Simulation summary

barium zirconate [#140], shear strain of +6.75% between the [100] and [001] directions
functional: optPBE-vdW
electron effective mass: 0.53 electron masses